Compound, Symmetry, System, Theory, Remark, Result
PdTl2Br4, "P4/mmm, tetragonal", "neutral Tl-on-Pd antisite defect (Tl_Pd), supercell of 28 atoms", HSE06, doubtful, computed widest gap near the Fermi level 0.837 eV
Zn2NiRh, "P4/mmm, tetragonal", -, r2SCAN, -, lattice constant a 4.076 Å; lattice constant c 3.013 Å
MgGeO3, -, "(110) film, about 8 Å thick", r2SCAN-L, -, ionization energy 6.23 eV
Ga3AlRh8Fe2Ag2, "I4/mmm, tetragonal", -, PET-OMat-S (machine-learned potential), -, bulk modulus 180 GPa
RbSb2, "C2/m, monoclinic", -, r2SCAN, -, computed band gap 0.58 eV
VMoF6, R-3, "(10-10) surface, 4.5 Å film", r2SCAN, -, electron affinity 5.98 eV
CaBa8(100), "I4/mmm, tetragonal", d_slab = 6.4 Å, PBEsol, -, surface energy 0.43 J/m²
Al2GaBP4, "P3m1, trigonal", -, HSE06, -, computed widest gap near the Fermi level 1.579 eV; computed gap between filled and empty levels 1.579 eV
PtScY, "P31m, trigonal", "Y-site Hf (Hf_Y), substituted fraction x = 1/9", r2SCAN, -, lattice constant a 7.074 Å; lattice constant c 4.649 Å; mean distance from the doped site to its 15 nearest neighbours 3.314 Å; change in volume per atom -1.245 %
Sr2MgMoO6, P-1, "As substituting for O (site 1 of 3), 1 in 18", PBEsol, -, lattice constant a 5.675 Å; lattice constant b 5.739 Å; lattice constant c 5.581 Å; mean distance from the doped site to its 2 nearest neighbours 2.444 Å; change in volume per atom 6.923 %
Sn3Ta2Se10, "P-3m1, trigonal", -, r2SCAN+D3(BJ)-ATM, -, density of states within about 0.4 eV of the Fermi level 0.278 states/eV per atom
In3ZrHf2, -, "(010) slab, thickness ≈ 13 Å, indexed as {110} in the underlying tetragonal cell, Sn substituted for the outermost In", rev-vdW-DF2, doubtful, density of states within about 0.2 eV of the Fermi level 0.651 states/eV per atom
In3AuPd12, "P4/mmm, tetragonal", "In-site Pb (Pb_In) (site 2 of 2), substituted fraction x = 1/6", LDA, -, density of states within about 0.4 eV of the Fermi level 0.830 states/eV per atom
AlAgS2(100), "Pna2_1, orthorhombic", d_slab = 9.9 Å, LDA, -, ionization energy 6.21 eV
rutile-type RuO2, -, -, optB88-vdW, -, density of states within about 0.4 eV of the Fermi level 0.657 states/eV per atom
InAt3, "C2/m, monoclinic", "two-dimensional structure, 1L", r2SCAN+SOC, -, electron affinity 4.02 eV
Sc8C4N, "R-3m, rhombohedral", "C-site Si (Si_C) (site 2 of 2), dopant: Si, 6.25%", HSE06, "doubtful: the average over energy may be far from the value at the Fermi level itself, and can even change the other way", density of states within about 0.4 eV of the Fermi level 0.371 states/eV per atom
CuTiGe, Pnma, "(010) surface, 7.6 Å film", HSE06, doubtful: it includes the strain energy of another functional's geometry, surface energy 1.87 J/m²
Se, "C222_1, orthorhombic", -, HSE06+D3(BJ), -, electron effective mass 0.72 electron masses
Tl5Te2Br, "I4/mcm, tetragonal", "neutral Tl-on-Te antisite defect (Tl_Te), 32-atom host supercell, chemical potentials taken from the elemental phases", r2SCAN, -, formation energy 2.56 eV
Ba6Zn6Ge3Sn2Si, "P-62m, hexagonal", -, SOGGA, -, density of states within about 0.4 eV of the Fermi level 0.417 states/eV per atom
MoTa5N6, "P31m, trigonal", "neutral N vacancy (V_N) (next to 5 Ta), 36-atom host supercell, chemical potentials taken from the elemental phases", BEEF-vdW, doubtful: it includes the strain energy of another functional's geometry, formation energy 2.64 eV
ThPo2Br2, "C2/m, monoclinic", "Br-site Se (Se_Br), substituted fraction x = 1/12", PBEsol, -, lattice constant a 7.205 Å; lattice constant b 14.47 Å; lattice constant c 7.389 Å; mean distance from the doped site to its 2 nearest neighbours 2.762 Å; change in volume per atom -0.584 %
HfRuSi, Pnma, "(010) surface, 6.1 Å film", HSE06, -, computed band gap 0.00 eV